Computed values

[r2SCANh] Ca2Sn2Si3O12 [I41/acd]: volume = 11.8 Å³/atom
[r2SCAN] CeHfNi8B2 [P6/mmm]: bulk modulus = 192 GPa
[r2SCAN+U] CaFeSiO4 [Imma]: net magnetic moment = 0.00 μB/atom
[PBE] V2Ir7 [Cmmm]: shear modulus = 210.7 GPa, Young's modulus = 519 GPa